First-principles data

[CCSD(T)//ωB97X-D3(BJ)] the gas-phase dissociative ionization e⁻ + CFBr2I → CBr2I + F⁺ + 2 e⁻: 0 K thermochemical threshold energy = 21.65 eV
[DFT-LDA] wurtzite GaN co-doped with Sr (25% of cation sites) and Hf (25% of cation sites), stress-free, one quasi-random Ga24Sr12Hf12N48 cell, single domain (remark: not checked against measurements): piezoelectric coefficient e33 = 1.82 C/m², piezoelectric coefficient e31 = -0.48 C/m², piezoelectric coefficient e15 = -0.31 C/m², effective piezoelectric stress coefficient e31,f of a clamped film = -1.61 C/m²
[PBEsol on r2SCAN+rVV10 geometries] rutile TiO2 supercell (16 formula units) containing 1 oxygen vacancy and 2 Al substituting for Ti, one quasi-random cell, stress-free, space group Cm, the ideal rutile cell's axes a ≤ b (remark: not checked against measurements): average BEC of Ti along a = 5.66 e, average Born effective charge of Ti along the b axis = 5.66 e, average dynamical effective charge of titanium in the c direction = 6.89 e, average BEC of Al along a = 3.59 e, average Born effective charge of Al along the b axis = 3.59 e, average dynamical effective charge of aluminum in the c direction = 3.87 e
[PBEsol on r2SCAN geometries] HfN in Fm-3m, Ti migration by the vacancy mechanism, on Hf's site, paired with a vacancy of Hf (remark: not checked against measurements; activation energies built on it missed their lab check): 3D migration barrier = 4.35 eV, highest saddle-point energy for solute jumps, relative to the most stable solute–vacancy pair = 3.83 eV
[PBEsol with spin–orbit coupling + Landauer transport] bcc W Σ3 (111)[1-10] symmetric tilt GB with Ni at the boundary, interstitial, 2.87 solute atoms per nm² (remark: the same calculation in r2SCAN missed its lab check on pure metals' clean boundaries; may not be converged): segregation-induced change in GB specific resistance = -0.31 fΩ m², resistance-area product = 1.13 fΩ m², mean electron reflectivity = 47.3 %, area-normalised Landauer conductance, G/A = 0.4174 ×10¹⁵ S/m²
[r2SCAN meta-GGA] amorphous In-Zn oxide (In:Zn = 1:2), Zn atom (bonded to 4 O; 3.58 Å from the defect) at interstitial H (charge -1; as a hydroxyl; nearest metals Zn at 2.5 Å, Zn at 2.5 Å, Zn at 2.6 Å, Zn at 2.6 Å and In at 2.7 Å) (remark: such values missed their lab check; a learned potential made the glass; it may ionize in a larger cell; metals trap two of the electrons, and in HSE06 such forms are almost never as stable as charge +1): zinc-67 quadrupolar coupling C_Q = 20.5 MHz, ηQ = 0.64
[PBEsol + Boltzmann transport with a constant mean free path] YAgSn in P6_3mc, r2SCAN structure (remark: the same calculation in r2SCAN missed its lab check; the mean Hall coefficient's sign depends on the scattering that is assumed; so anisotropic that a polycrystal's value can lie far from the mean): ordinary Hall effect (OHE) coefficient in a weak a-axis magnetic field at 295 K (negative for electrons) = -26.4 ×10⁻¹⁰ m³/C, ordinary weak-field Hall coefficient at 295 K with the field along the c axis (negative for electron-like carriers) = 5.62 ×10⁻¹⁰ m³/C, directionally averaged low-field Hall coefficient R0 at T = 295 K = -15.7 ×10⁻¹⁰ m³/C
[r2SCAN ΔSCF on r2SCAN+rVV10 geometries] (101)-oriented α-cristobalite SiO2 with a single-silanol surface concentration of 4.9 × 10¹⁴ cm⁻², C atom (in C4H14HfN3; bonded to 3 H and N; one of 4 alike) of the adsorbed product of the step O-Hf(C5H5)(NMe2)2* + NH3 → O-Hf(NH2)(NMe2)2* + CpH (earlier: HfCp(NMe2)3 binds at O-H and loses NMe2 as HNMe2), coverage 0.61 per nm² (remark: its lab check passed, but had no case like this; the product may have lower forms): C 1s binding energy (referenced to the vacuum level of the adsorbate-free surface, calibrated to one measured line) = 290.85 eV
[harmonic transition-state theory on rev-vdW-DF2] the reaction CHCHCHCHCCHC* + O* → CCHCHCHCCHC* + OH* on Ru(10-11) (remark: this method missed its lab check on barriers): log₁₀(k1/s⁻¹), forward step, per site with θ = 1 for each adsorbed reactant, T = 200 °C = 0.1, log₁₀(k1/s⁻¹), forward step, per site with θ = 1 for each adsorbed reactant, T = 300 °C = 2.4, log₁₀(k1/s⁻¹), forward step, per site with θ = 1 for each adsorbed reactant, T = 400 °C = 4.0, log10 of the backward rate constant in site⁻¹ s⁻¹ at 300 °C and unit coverages = 1.4
[DLPNO-CCSD(T)/CBS//B3LYP-D4 plus ωB97M-V/SMD solvation with no outer waters] the aqueous equilibrium [TiOF4]²⁻ + HF ⇌ [TiF5(OH)]²⁻ (remark: not checked against measurements, and ωB97M-V/SMD's mean absolute error on binding constants is 8.1 log units): common logarithm of the reaction equilibrium constant at 25 °C = 4.6
[HSE06 on r2SCAN geometries] amorphous InGaZnO4 of low density (5.24 g/cm³), In atom (neighbours O at 2.02, 2.16, 2.20 and 2.38 Å; nearest metal In at 3.11 Å; 2.03 Å from the defect) with the most spin in its sphere at an O vacancy (charge +1; the missing O was bonded to 3 In and 1 Zn; nearest metals In at 1.6 Å, In at 2.0 Å, In at 2.8 Å, Zn at 2.8 Å and Zn at 3.3 Å) (remark: a learned potential made the glass; this form is never the stable one in HSE06): local s spin magnetization inside the PAW sphere = 0.073 electrons, p-orbital spin population in the atom's PAW sphere = 0.061 electrons, on-site d spin population (PAW sphere) = 0.009 electrons
[B2GP-PLYP-D3(BJ)//ωB97X-D3(BJ)] gaseous Ru(CO)(NH3)⁺, quartet, cation of: ammine(carbonyl)ruthenium (remark: a ground state's spin is unsure): electronic energy of the S = 1/2 state relative to the S = 3/2 state = 0.22 eV
[r2SCAN molecular dynamics] Cu(100) without adsorbates, recoil ejection of Cu from the surface, kick along the outward normal to the Cu atom, which has 8 Cu-Cu bonds to the surface and is outermost, 1.01 nm² cell at 0 K, one trajectory after a recoil of 5.133 eV (remark: may be off, as the trajectory didn't conserve energy well): normal kinetic energy of the Cu atom at 139.58 fs = 0.71 eV, normal kinetic energy of the Cu atom at 175.45 fs = 0.53 eV
[r2SCAN on r2SCAN+rVV10 geometries] hydroxyl-covered monoclinic HfO2(-111) with OH densities of 2.3 nm⁻² (terminal) and 2.3 nm⁻² (bridging), adsorbed product of the step O-H* + Si2Cl6 → O-Si(SiCl3)Cl2* + HCl (SiCl3 = trichlorosilyl), coverage 0.76 per nm² (remark: the product may have lower forms): vacuum-level shift upon adsorption (vs. the adsorbate-free surface) = 0.94 eV
[DFT-LDA] an α-In2Se3-type monolayer of In2Se3, at +4% biaxial strain, in a form with sixfold metals and the middle anion moved towards a lower metal, on the polar form's lattice (remark: not checked against measurements): energy relative to the polar form = 80.71 meV per 5-atom cell
[RPBE//r2SCAN+rVV10] CaF2(111), reaction Ca(CH3)* + F* + Al(CH3)3(g) → Ca(CH3)2* + AlF(CH3)2(g) at a top Ca atom (originally bonded to 7 F), 1.52 nm² cell (remark: not checked against measurements): ΔE of ligand uptake = 1.19 eV
[scalar-relativistic ωB97M-V] tin–xenon neutral-atom pair in isolation, lowest electronic state found, relative to the separate atoms (remark: not checked against measurements): interaction potential at an internuclear distance of 0.8 Å = 776.9 eV, interaction potential at an internuclear distance of 0.9 Å = 496.5 eV, interaction potential at an internuclear distance of 1 Å = 318.4 eV, interaction potential at an internuclear distance of 1.1 Å = 208.4 eV, interaction potential at an internuclear distance of 1.2 Å = 139.9 eV, interaction potential at an internuclear distance of 1.3 Å = 96.27 eV
[PBEsol on HSE06 geometries] wurtzite zinc oxide, complex of substitutional gallium on the zinc site and a zinc vacancy (Ga_Zn–V_Zn), charge 0, spin 1/2, about C1 symmetry, nucleus: Ga with 4 O at 1.80 to 1.90 Å, part of the defect, 4.77 Å from the atom with the most spin: e²qQ/h for ⁶⁹Ga = -20.6 MHz, Voronoi spin population of the atom = 0.000 electrons
[r2SCAN meta-GGA] MIM structure with a monoclinic HfO2(010) dielectric and TiN(001) electrodes, N atom (bonded to 5 Ti at 2.09 to 2.15 Å and 1 La at 2.84 Å; bonded to the added La; in the electrode's outer plane) at La on Hf's site (2.8 Å into the monoclinic HfO2(010) from the electrode's outer plane) in a stack (remark: one small model of the interface; the stack has a lower, rebuilt form): Bader charge on N in the ground state = -1.75 e
[PBE0-D3(BJ)] gaseous YCp3(OMe2): shortest Y-C distance, centre to ligand = 2.678 angstrom, longest center-to-ligand Y-C distance = 2.746 angstrom, d(Y-O), centre to ligand = 2.550 angstrom, IAO net atomic charge on the central yttrium atom = 1.22 e, q(Y) of the central atom from Bader analysis = 1.98 e
[one-shot HSE06 on r2SCAN+rVV10 orbitals and geometries] a free-standing (101) film of 12 cation layers cut from non-polar orthorhombic (Pbcn) Hf0.5Zr0.5O2, indexed on a 4.9 × 5.7 × 5.2 Å cell, Hf and Zr in alternate planes, bare (remark: not checked against measurements): surface formation energy (mean of both faces) = 1.53 J/m^2, energy above the bulk monoclinic (P21/c) polymorph = 408.1 meV per cation, energy of the parent bulk crystal relative to the bulk monoclinic (P21/c) phase = 82.2 meV per cation
[rev-vdW-DF2] Al(CH3)I(ads) → Al(CH3)(ads) + I(ads) on Al-terminated Al3Ta(110) (remark: this method missed its lab check; the saddle has no imaginary mode on a rigid slab; the top lies below the separated reactants or products): reaction barrier measured from the adsorbed reactant = 0.30 eV
[HSE06 on r2SCAN geometries] In-Ga-Zn oxide (amorphous, 2:1:1 metal atomic ratio), Zn atom (bonded to 3 O and 1 H; to 4 O without the defect; 2.20 Å from the defect) at an O vacancy holding two H (charge 0; as two H on metals; the missing O was bonded to 2 In and 2 Zn; nearest metals Zn at 2.0 Å, In at 2.1 Å, In at 2.2 Å, Zn at 2.5 Å and Zn at 3.4 Å) (remark: such values missed their lab check; a learned potential made the glass): zinc-67 quadrupolar coupling C_Q = 53.8 MHz
[RPBE//rev-vdW-DF2] CCHCHC(ads) on Ni(111) (remark: the same calculation in rev-vdW-DF2 missed its lab check): reaction energy of formation from gaseous CH4 and gaseous H2 = 6.26 eV